Calculated properties

SrW2O6 (P-31m) by DFT-r2SCAN -> calculated band gap E_g 0.00 eV